First-principles data

rev-vdW-DF2 run on Ru(10-11) with one Ru atom 0.3 Å below the surface replaced by Mn finished: Mn height above the topmost atoms of the clean surface = -0.29 Å, distance of Mn from the ideal lattice position = 0.03 Å, nearest-neighbor Mn–Ru distance = 2.61 Å, q_Bader(Mn) = 0.50 e, change in the slab's magnetic moment = 2.4 Bohr magnetons, maximum atomic displacement d_max in the host = 0.04 Å